Computed values

Task: estimate the r²SCAN ΔSCF on r²SCAN+rVV10 geometries result for a Cl atom (in Cl3Hf; bonded to Hf; one of 2 alike) of the adsorbed product of the step O-H* + HfCl4 → O-HfCl3* + HCl on hydroxylated monoclinic ZrO2(001), with 7.5 bridging OH per nm² (coverage 0.93 per nm²) (remark: not checked against measurements; the product may have lower forms).
Answer: chemical shift ΔE$_b$ of the chlorine 2p3/2 binding energy relative to chlorine bonded to hafnium in HfCl$_4$ vapour -2.91 eV, initial-state part of BE(Cl 2p3/2) − BE(2p3/2 of Hf-bonded Cl in HfCl$_4$ gas) -1.86 eV and final-state contribution to the Cl 2p3/2 core-level shift relative to Cl bonded to Hf in gas-phase HfCl$_4$ -1.05 eV

Task: estimate the PBEsol ΔSCF on r²SCAN+rVV10 geometries result for a Cl atom (in AlCl2; bonded to Al) of the adsorbed product of the step O-H* + AlCl3 → O-AlCl2* + HCl on amorphous SiO2 with 4.1 OH per nm² (coverage 0.69 per nm²) (remark: not checked against measurements; one small patch, and a learned potential made the glass; the surface is metastable, as it has a lower form; the product may have lower forms).
Answer: chemical shift ΔE$_b$ of the chlorine 2p3/2 binding energy relative to chlorine bonded to aluminum in AlCl$_3$ vapour -1.73 eV

Task: estimate the r²SCAN ΔSCF on r²SCAN+rVV10 geometries result for a Cl atom (in Cl4Si2; bonded to Si; one of 2 alike) of reacted Si2Cl6 (split into Cl4Si2 (on Hf and O) and 2 × Cl (on Hf)) on pristine (-111) facet of m-HfO$_2$ (adsorbate coverage of 0.76 per nm²) (remark: not checked against measurements; other products may be lower).
Answer: chemical shift ΔE$_b$ of the chlorine 2p3/2 binding energy relative to chlorine bonded to silicon in Si$_2$Cl$_6$ vapour -0.90 eV, initial-state part of BE(Cl 2p3/2) − BE(2p3/2 of Si-bonded Cl in Si$_2$Cl$_6$ gas) 0.00 eV and final-state contribution to the Cl 2p3/2 core-level shift relative to Cl bonded to Si in gas-phase Si$_2$Cl$_6$ -0.90 eV

Q: What does PBEsol ΔSCF on r²SCAN+rVV10 geometries give for a Cl atom (bonded to Hf; one of 4 alike) of intact adsorbed HfCl4 on AlN(10-10) slab with each top Al terminated by a single OH and each top N by a single H (adsorbate coverage of 1.08 per nm²) (remark: not checked against measurements; the surface is metastable, as it has a lower form)?
A: The chemical shift ΔE$_b$ of the chlorine 2p3/2 binding energy relative to chlorine bonded to hafnium in HfCl$_4$ vapour is -2.95 eV.